Simulation summary

## CaZnGe2 in P21/m
DFT (r2SCAN) results
Im ε_inter at ħω = 3 eV: 18
Im ε_inter at ħω = 5 eV: 7.8